First-principles data

H-terminated Si(111) with one H per top-layer Si atom, etch step (*Si)2SiF2 + HCl(g) → (*Si)SiClF2 + *SiH (HCl breaking the Si-Si back bond; once the site has reacted with 1 HF), 1.15 nm^2 surface supercell
functional: r²SCAN+rVV10
length of the new Si-Cl bond in the product: 2.05 Å
length of the new Si-H bond in the product: 1.48 Å